Calculated properties

Within r2SCAN+rVV10, Mo substituting for Al in rhombohedral LaAlO3 [R-3c] (1 in 8) is found to have a net spin moment of the cell of 3 μB and a largest spin moment on one atom of 1.709 μB.